DFT results

Formula; System; Functional; Remark; Shift of the onset of the O K-edge absorption (relative to the same atom without the defect) [eV]; Shift of the centroid of the O K-edge absorption (relative to the same atom without the defect) [eV]
amorphous-phase InGaZnO4; "O atom (neighbours Zn at 1.98 Å (which has 4 O), In at 2.08 Å (5 O), In at 2.13 Å (4 O), Ga at 2.32 Å (4 O); 2.23 Å from the defect) at an O vacancy (charge 0; the missing O was bonded to 1 In, 2 Ga and 1 Zn; nearest metals Ga at 1.5 Å, Ga at 1.7 Å, Zn at 2.2 Å, In at 2.4 Å and Ga at 3.5 Å)"; LAK with a full core hole on r2SCAN geometries; "such values missed their lab check; a learned potential made the glass"; -0.15; -0.14